Calculated properties

Q: What does DFT (r2SCAN) give for the (101) surface plane of Na2ZnTiS4 (space group I-4)?
A: The surface energy σ is 0.41 J m⁻².

Q: What does DFT (r2SCAN) give for the (331) surface plane of pyrochlore In2Ru2O7 (remark: may be polar)?
A: The surface energy σ is 1.47 J m⁻².

Task: estimate the r2SCAN+rVV10 result for the (10-10) surface plane of Be3ZnPo4 (space group P3m1).
Answer: surface energy σ 0.37 J m⁻²

Q: What does DFT (r2SCAN) give for the (101) surface plane of Nb5Si3 (space group I4/mcm)?
A: The surface energy σ is 2.67 J m⁻².

Task: estimate the DFT (r2SCAN) result for the (310) surface plane of LiRh2O4 spinel.
Answer: surface energy σ 1.54 J m⁻²

Task: estimate the r2SCAN+rVV10 result for the (10-1) surface plane of Cs8Pb7HgBr24 (space group P-1).
Answer: surface energy σ 0.22 J m⁻²

Task: estimate the r2SCAN+rVV10 result for the (01-13) surface of SrPb2TeSe2 (space group P-3m1).
Answer: surface energy σ 0.45 J m⁻²

Q: What does r2SCAN+rVV10 give for the (012) surface plane of Cs6NaPb5Br18 (space group P-1)?
A: The surface energy σ is 0.25 J m⁻².

Task: estimate the DFT (r2SCAN) result for the (101) surface plane of AgIn23Sb8S48 (space group Pm) (remark: may be polar).
Answer: surface energy σ 0.17 J m⁻²

Q: What does DFT (r2SCAN) give for the (11-1) surface plane of Fe4Sb5Te3 (space group P1)?
A: The surface energy σ is 0.78 J m⁻².

Q: What does DFT (r2SCAN) give for the (001) surface plane of LiMgScNb6O11 (space group P21/m)?
A: The surface energy σ is 1.63 J m⁻².

Q: What does DFT (r2SCAN) give for the (121) surface plane of NaAlGeO4 (space group I-4) (remark: may be polar)?
A: The surface energy σ is 1.37 J m⁻².